Crystal  Space group  System  Theory  Remark  Result  measured
Sc₅Ge₄(100) surface  Pnma, orthorhombic  -  PBEsol  -  E_vac − EF 3.64 eV  -
rock salt calcium oxide(100) surface  Fm3̄m, cubic  -  r2SCAN+rVV10  -  surface energy per unit area 0.94 J m⁻²  CaO (Fm-3m): mean surface energy 1.31 J/m² (296 K, total surface energy, heat of solution)
BaCN2  R-3c  -  derived from HSE06, and from the study of self-trapping (r2SCAN, with the carrier's self-interaction removed), with any spin-orbit correction  -  theoretical band gap (including any spin-orbit correction) minus the self-trapped hole level depth 1.96 eV  -
ordered In₀.₁₂₅Al₀.₈₇₅TiN₂  P1̄, triclinic  NM calculation  r²SCAN  -  formation enthalpy -1.42 eV per atom  -
CoNbO4  I41md  -  r2SCAN+rVV10  -  K0 245 GPa  -
anti-CdI2-type Ti2O  P-3m1  -  PBEsol  -  shear modulus μ 110 GPa; modulus of elasticity 279 GPa  -
Li2CuSn  Fm-3m  -  r²SCAN  -  mass density 5.34 g/cc; atomisation energy per atom 2.74 eV per atom; DOS(EF) 0.279 per eV per atom  -
CoNi3Si8  Pm-3m  -  r²SCAN  -  mass density 4.98 g/cc; formation energy with respect to competing phases -18 meV/atom; atomisation energy per atom 5.06 eV per atom; DOS(EF) 0.14 per eV per atom  -
CsEuAsSe3  P21/c  (011) surface  r2SCAN+rVV10  -  surface energy per unit area 0.39 J m⁻²  -
NaSr₂IO₆  P2₁/c, monoclinic  -  r2SCAN+rVV10  -  mass density 5.25 g/cc; formation energy with respect to competing phases -59 meV/atom; atomisation energy per atom 4.42 eV per atom  -
Co₅Te₄O₁₁Cl₄  P1̄, triclinic  -  r2SCAN+U+rVV10  the magnetic order is undecided  maximum local magnetic moment 2.59 Bohr magnetons; μ_0M_s 0.09 T; min(E_non-FM) − EFM -11 meV per magnetic atom  -
InGaTe  P2₁/m, monoclinic  -  r²SCAN  -  K0 31 GPa  -
B2 LuZn  -  -  r²SCAN  -  formation enthalpy -0.38 eV per atom  -
Co2ZrSi  Fm-3m  -  r²SCAN  -  shear modulus μ 83 GPa; modulus of elasticity 218 GPa  -
YBi15Nb16O64  P1  -  r²SCAN  -  mass density 7.26 g/cc; formation energy with respect to competing phases 12 meV/atom; atomisation energy per atom 5.73 eV per atom  -
KCaSb  P4/nmm, tetragonal  -  r²SCAN  -  theoretical band gap 1.95 eV  -
Ca₂GaGeN  P2₁/m, monoclinic  temperature: 300  Boltzmann equation in PET-MAD, on a structure that the potential relaxed and DFT didn't  -  mean phonon thermal conductivity κph at 300 K from the Peierls-Boltzmann equation with a learned interatomic potential 3.11 W/mK; largest principal value of the lattice thermal conductivity tensor at 300 K (machine learning interatomic potential, phonon BTE) 4.05 W/mK; lowest directional lattice thermal conductivity at 300 K from the Boltzmann transport equation with a machine-learning interatomic potential 1.90 W/mK; max/min LTC anisotropy at 300 K (MLIP-BTE) 2.13; direction-averaged LTC in the isotopically pure limit at 300 K (MLP-based phonon BTE) 3.15 W/mK; phonon ⟨Γ/ω⟩ at 300 K (MLIP, BTE) 2.41 %  -
ordered Ba₀.₇₅Sr₀.₂₅ZrO₃  I4/mmm, tetragonal  -  G0W0 from r2SCAN  -  bandgap calculated with G0W0 5.21 eV  -
SrHf(BO₃)₂  R3̄, rhombohedral  -  G0W0 from r2SCAN (with r2SCAN's spin-orbit coupling added)  -  theoretical smallest direct gap from G0W0 with spin-orbit coupling 8.26 eV; theoretical Eg,dir − Eg (G0W0+SOC) 0.10 eV  -
Ta₂₄NbW₇  Fmmm, orthorhombic  -  r²SCAN  -  net magnetic moment μ 0.00 μB/atom  -
Chevrel-phase Mo₃S₄(213̄1) surface  -  -  r²SCAN  -  E_vac − EF 5.28 eV  -
Cu₂CdSnTe₃Se  Cm, monoclinic  -  HSE06  -  theoretical Eg (direct) 0.65 eV  -
BiPdS  P213  (210) surface  r²SCAN  -  surface energy per unit area 0.71 J m⁻²  -
Zr2InN  P63/mmc  -  r²SCAN  -  K0 143 GPa  -